DFT results

With G0W0@r2SCAN, with spin-orbit coupling where it matters, at 300 K, we obtain for Sc3GaO6 in R-3 a m*_DOS (holes, G0W0) of 13.11 m0.
Calculations on Ti4MoC4N in R-3m with r²SCAN yield a net magnetization of 0.00 μB per atom.